Compound & Space group & Functional & Remark & Ions' part of the Pockels coefficient (r42) [pm/V] & Ions' part of the Pockels coefficient (r11) [pm/V] & Ions' part of the Pockels coefficient (r23) [pm/V] & Ions' part of the Pockels coefficient (r31) [pm/V] & Ions' part of the Pockels coefficient (r53) [pm/V] & Ions' part of the Pockels coefficient (r51) [pm/V] \\
\hline
Al$_{3}$AsSe$_{3}$ & Cm & r2SCAN and r2SCAN+rVV10 & signs depend on the cell's orientation & 0.39 & 0.55 & -0.21 & 0.03 & -0.10 & 0.07 \\